Task: estimate the DFT (PBE) result for tetragonal La<sub>2</sub>ScYO<sub>6</sub> (space group #123) (remark: doubtful).
Answer: harmonic average of the effective mass of holes over crystal directions 0.688 m₀